First-principles data

r2SCAN+rVV10 predicts that a top Zn atom (originally bonded to 4 F and 1 O) carrying 1 CF3COO (the surface has 1 F fewer) on fluorinated wz-ZnO(101̄0), 11.9 F nm⁻² (1.34 nm² cell) (remark: the surface is metastable, as it has a lower form) has a Bader charge on Zn of 1.44 e, a total ligand charge from Bader analysis of -0.71 e, a Δz of the Zn atom (positive outward) of -0.04 Å, a shortest bond distance from the Zn atom to the surface of 1.94 Å and a remaining surface coordination of the Zn atom, ligands excluded of 4.